Simulation summary

We ran r2SCAN+rVV10 on a free-standing (001) film of 6 cation layers cut from polar orthorhombic (Pca21) Hf0.5Zr0.5O2 (polar axis c, Hf and Zr in alternate planes, with 3 H2O taken up on each face per 26 Å² cell, faces named by its polarization as cut) (remark: this method missed its lab check; the film left that phase as it relaxed, and what it became depends on the search; rough, as the bare film leaves this phase) and found that its integral adsorption energy per H$_{2}$O, starting from the uncovered film (negative for exothermic uptake) is -1.269 eV.
When a slab model of the orthorhombic Pca21 ZrO$_{2}$ (001) surface (free-standing, 2 cation layers) (P ∥ c, OH⁻(ads) on the P+ face and H⁺(ads) on the P− face, 1 of each per 27 Å² cell) is calculated with r2SCAN on r2SCAN+rVV10 geometries (remark: not checked against measurements; it may have no barrier to the lower form; rough, as the bare film leaves this phase; only metastable), the total-energy change per pair of compensating surface charges, relative to the bare film, with H$_{2}$O consumed (negative if favored) is -0.671 eV.
We ran one-shot HSE06 on r2SCAN+rVV10 orbitals and geometries on a free-standing (100) film of 8 cation layers cut from tetragonal (P42/nmc) HfO2 (indexed on a 3.6 × 3.6 × 5.2 Å cell, with 1 × (O replaced by 2 F) on each face per 37 Å² cell) (remark: not checked against measurements; it may have no barrier to the lower form; rough, as the bare film leaves this phase; only metastable) and found that its E(products) − E(reactants) per O replaced by 2 F when the clean slab reacts with HF and liberates H$_{2}$O is -2.052 eV.